| Crystal | Case | Functional | Remark | E_bind for Fermi level at the host's own trapped hole's level (energy released on pairing) [eV] |
|---|---|---|---|---|
| monoclinic HfO2 | nearest-neighbor Al_Hf–Li_i pair | DFT-HSE06 | the host may rearrange around Al_Hf(+1) | 0.58 |